Simulation summary

crystal; symmetry; case; functional; result; observed
ordered Mg₀.₃₇₅Cd₀.₅Hg₀.₁₂₅Se; Pm, #6; (010) in-plane biaxial strain of +1%; LDA; "hole eff. mass (directional harmonic avg.) 0.238 mₑ; strain energy Es 1.065 meV atom⁻¹; mean biaxial stress (tension positive) 0.727 GPa"; -
rock-salt AgBr; Fm-3m, #225; -; WC; hole eff. mass (directional harmonic avg.) 0.496 mₑ; "hole mass = 0.79 m_e (single crystal, polaron mass; one of two values from band anisotropy, cyclotron resonance)"
BeBaTe₂; P3m1, #156; -; PBEsol; hole eff. mass (directional harmonic avg.) 0.702 mₑ; -
ordered Ga₀.₁₂₅Al₀.₈₇₅N; P3m1, #156; under an applied pressure of 1.5 GPa; PBE; hole eff. mass (directional harmonic avg.) 0.799 mₑ; -